Calculated properties

* amorphous In-Ga-Zn oxide (In:Ga:Zn = 3:1:2), In atom (with a share of the trapped electrons; neighbours O at 2.15, 2.15, 2.20 and 2.54 Å; nearest metal Ga at 2.84 Å; 1.81 Å from the defect) at an O vacancy (charge 0; the missing O was bonded to 2 In and 1 Ga; nearest metals Ga at 1.5 Å, In at 1.8 Å, In at 2.5 Å, Ga at 3.4 Å and Zn at 3.5 Å): r²SCAN (remark: a learned potential made the glass) s-electron gain inside the atomic sphere vs. the same atom with no defect 0.10
* non-crystalline In-Zn oxide of metal composition In:Zn = 1:2, In atom (with a share of the trapped electrons; neighbours O at 2.24, 2.32, 2.48 and 2.54 Å; H at 2.06 Å; nearest metal In at 2.82 Å; 2.06 Å from the defect) at an O vacancy holding one H (charge -1; as H on metal; the missing O was bonded to 1 In and 2 Zn; nearest metals Zn at 1.8 Å, Zn at 2.0 Å, In at 2.2 Å, In at 3.2 Å and Zn at 3.3 Å): r²SCAN (remark: a learned potential made the glass; it may ionize in a larger cell; metals trap two of the electrons, and in HSE06 such forms are almost never as stable as charge +1) s-electron gain inside the atomic sphere vs. the same atom with no defect 0.17
* a-InGaZnO (In:Ga:Zn = 2:1:2), In atom (with a share of the trapped electrons; neighbours O at 2.02, 2.08, 2.13 and 2.44 Å; nearest metal Zn at 2.72 Å; 2.02 Å from the defect) at an O vacancy (charge 0; the missing O was bonded to 1 In and 3 Zn; nearest metals Zn at 1.5 Å, Zn at 1.6 Å, In at 2.0 Å, Zn at 3.1 Å and Ga at 3.6 Å): r²SCAN (remark: a learned potential made the glass) s-electron gain inside the atomic sphere vs. the same atom with no defect 0.05
* amorphous InGaZnO$_{4}$ cooled from the melt at 270 K/ps, In atom (with a share of the trapped electrons; neighbours O at 2.09, 2.16, 2.18 and 2.19 Å; nearest metal Ga at 2.88 Å; 1.9 Å from the defect) at an O vacancy (charge 0; the missing O was bonded to 2 In, 1 Ga and 1 Zn; nearest metals Ga at 1.6 Å, In at 1.9 Å, Zn at 2.0 Å, In at 2.3 Å and In at 3.6 Å): r²SCAN (remark: a learned potential made the glass) s-electron gain inside the atomic sphere vs. the same atom with no defect 0.07
* non-crystalline Ga-Zn oxide of metal composition Ga:Zn = 2:1, Ga atom (with a share of the trapped electrons; neighbours O at 1.88, 1.90 and 1.95 Å; nearest metal Ga at 2.40 Å; 2.98 Å from the defect) at an O vacancy holding one H (charge -1; as H on metal; the missing O was bonded to 3 Ga; nearest metals Ga at 1.9 Å, Ga at 1.9 Å, Ga at 2.3 Å, Zn at 3.2 Å and Ga at 3.3 Å): r²SCAN (remark: a learned potential made the glass; metals trap two of the electrons, and in HSE06 such forms are almost never as stable as charge +1) s-electron gain inside the atomic sphere vs. the same atom with no defect 0.08
* a-InGaZnO (In:Ga:Zn = 1:4:1), Ga atom (with a share of the trapped electrons; neighbours O at 1.82, 1.88 and 1.91 Å; nearest metal Ga at 2.63 Å; 1.57 Å from the defect) at an O vacancy (charge 0; the missing O was bonded to 1 In and 2 Ga; nearest metals Ga at 1.6 Å, Ga at 1.7 Å, In at 2.0 Å, Ga at 3.0 Å and Ga at 3.3 Å): r²SCAN (remark: a learned potential made the glass) s-electron gain inside the atomic sphere vs. the same atom with no defect 0.06
* a-InGaZnO (In:Ga:Zn = 4:2:3), In atom (with a share of the trapped electrons; neighbours O at 2.13, 2.23, 2.25 and 2.27 Å; nearest metal Zn at 2.78 Å; 1.54 Å from the defect) at an O vacancy holding one H (charge -1; as H on metal; the missing O was bonded to 2 In and 2 Ga; nearest metals In at 1.5 Å, Zn at 1.7 Å, In at 2.3 Å, Ga at 2.8 Å and Ga at 3.7 Å): r²SCAN (remark: a learned potential made the glass; metals trap two of the electrons, and in HSE06 such forms are almost never as stable as charge +1) s-electron gain inside the atomic sphere vs. the same atom with no defect 0.10
* non-crystalline In-Ga oxide of metal composition In:Ga = 1:2, In atom (with a share of the trapped electrons; neighbours O at 2.08, 2.15, 2.16, 2.23 and 2.30 Å; nearest metal In at 2.72 Å; 5.31 Å from the defect) at interstitial H (charge -1; as a hydroxyl; nearest metals Ga at 2.4 Å, In at 2.5 Å, In at 2.8 Å, Ga at 2.9 Å and Ga at 3.0 Å): r²SCAN (remark: a learned potential made the glass; it may ionize in a larger cell; metals trap two of the electrons, and in HSE06 such forms are almost never as stable as charge +1) s-electron gain inside the atomic sphere vs. the same atom with no defect 0.05
* non-crystalline In-Zn oxide of metal composition In:Zn = 2:1, In atom (with a share of the trapped electrons; neighbours O at 2.15, 2.18 and 2.36 Å; H at 1.99 Å; nearest metal Zn at 2.87 Å; 1.85 Å from the defect) at an O vacancy holding one H (charge -1; as H on metal; the missing O was bonded to 3 In and 1 Zn; nearest metals In at 1.8 Å, In at 2.0 Å, Zn at 2.1 Å, In at 3.2 Å and In at 3.4 Å): r²SCAN (remark: a learned potential made the glass; it may ionize in a larger cell; metals trap two of the electrons, and in HSE06 such forms are almost never as stable as charge +1; includes a lasting rearrangement of the glass) s-electron gain inside the atomic sphere vs. the same atom with no defect 0.15
* a-InGaZnO (In:Ga:Zn = 2:1:1), In atom (with a share of the trapped electrons; neighbours O at 2.09, 2.13, 2.18 and 2.41 Å; nearest metal In at 2.86 Å; 1.47 Å from the defect) at an O vacancy (charge 0; the missing O was bonded to 3 In and 1 Ga; nearest metals In at 1.5 Å, In at 1.9 Å, Ga at 2.4 Å, In at 2.8 Å and Zn at 3.2 Å): r²SCAN (remark: a learned potential made the glass; includes a lasting rearrangement of the glass) s-electron gain inside the atomic sphere vs. the same atom with no defect 0.12
* amorphous-phase Ga$_{2}$O$_{3}$, Ga atom (with a share of the trapped electrons; neighbours O at 1.90, 1.94, 2.07 and 2.34 Å; nearest metal Ga at 2.46 Å; 1.66 Å from the defect) at an O vacancy (charge 0; the missing O was bonded to 3 Ga; nearest metals Ga at 1.1 Å, Ga at 1.7 Å, Ga at 2.6 Å, Ga at 3.1 Å and Ga at 3.5 Å): r²SCAN (remark: a learned potential made the glass) s-electron gain inside the atomic sphere vs. the same atom with no defect 0.12
* a-InGaZnO (In:Ga:Zn = 3:1:1), In atom (with a share of the trapped electrons; neighbours O at 2.15, 2.15 and 2.38 Å; nearest metal In at 3.22 Å; 2.46 Å from the defect) at an O vacancy holding one H (charge -1; as H on metal; the missing O was bonded to 2 In and 1 Ga; nearest metals Ga at 1.9 Å, In at 2.2 Å, In at 2.5 Å, In at 3.5 Å and In at 3.7 Å): r²SCAN (remark: a learned potential made the glass; it may ionize in a larger cell; metals trap two of the electrons, and in HSE06 such forms are almost never as stable as charge +1) s-electron gain inside the atomic sphere vs. the same atom with no defect 0.29